Simulation summary

## dehydrated amorphous SiO₂ with strained, exposed Si sites and 1.4 free OH/nm², C atom (bonded to 3 H and C) of intact adsorbed EtSH, adsorbed at a surface density of 0.69 × 10¹⁴ per cm²
PBEsol ΔSCF on r²SCAN+rVV10 geometries results
remark: its lab check passed, but had no case like this; one small patch, and a learned potential made the glass; the surface is metastable, as it has a lower form; at best metastable, as a reacted form is lower
C 1s binding energy (referenced to the vacuum level of the adsorbate-free surface, calibrated to one measured line): 291.27 eV